## InSc<sub>2</sub>YN<sub>4</sub> [R3m], neutral Sc on the Y site, 32-atom supercell, referenced to the pure elements
LDA results
remark: doubtful: it includes the strain energy of another functional's geometry
formation energy: -0.05 eV

## Zr3TiO8 [I-42m], neutral H interstitial, 24-atom cell, from the pure elements
PBE results
remark: doubtful: it includes the strain energy of another functional's geometry
formation energy: 2.13 eV

## B<sub>4</sub>P<sub>3</sub>N [P-43m]
LDA results
electron effective mass m*: 0.45 m0

## NbTa<sub>3</sub>Si<sub>4</sub>C<sub>8</sub> [P3m1]
AM05 results
electronic DOS in a window of about ±0.4 eV centered on the Fermi energy: 0.240 states/eV per atom

## Pb<sub>2</sub>SnSe<sub>2</sub>Te [Immm]
PBEsol results
E<sub>form</sub>: -0.44 eV/atom

## ordered W<sub>0.5</sub>Mo<sub>0.5</sub>N [Pmm2], (110) slab, thickness t = 9.1 Å
PBEsol results
avg. NN distance r<sub>NN</sub>: 2.092 Å
film thickness (nucleus to nucleus): 7.851 Å
minimum interatomic distance: 2.033 Å

## TiSnS4 [Imma]
LDA results
lowest zone-center optical phonon frequency (negative if imaginary): -142.3 cm⁻¹

## TaN [P-62m], (10-10) surface, 15.1 Å film
r²SCAN results
workfunction: 3.74 eV
experimental value: TaN (phase not stated): work function 4.3 eV (film, approximate, gate metal)